Calculated properties

Within CCSD(T) embedded in RPA+, silver hopping between interstitial positions in polar orthorhombic HfO<sub>2</sub> (singly positive) (remark: this method missed its lab check) is found to have a [0 0 1] migration barrier of 1.30 eV.
Within r²SCAN, manganese hopping between interstitial positions in zinc-blende BN (F-43m) (net charge 0, unpaired electrons: 1) (remark: If the spin changes on the way, to 3 unpaired electrons, the barrier in r2SCAN could be as low as 1.60 eV; If the spin changes on the way, to 3 unpaired electrons, the barrier in HSE06 could be as low as 1.38 eV) is found to have an energy barrier for three-dimensional migration of 1.93 eV.